Simulation summary

According to r²SCAN+rVV10, tris(cyclopentadienyl)lanthanum adsorbed on a full inhibitor layer of (dimethylamino)trimethylsilane (bound by SiMe3(NMe2) + H* → SiC3H9* + C2H7N; 2.8 per nm²), less one molecule per cell, on OH-terminated amorphous SiO2 (4.1 OH nm⁻²) (surface cell area 1.45 nm²) (remark: one patch of a glass that a learned potential made; the slab has a lower form) has a nearest-neighbour distance from the molecule's La to surface O of 3.18 angstrom, a height of the precursor La atom above the topmost heavy atom of the undisturbed layer of 0.6 angstrom and a net QTAIM (Bader) charge of the adsorbed species of 0.02 e.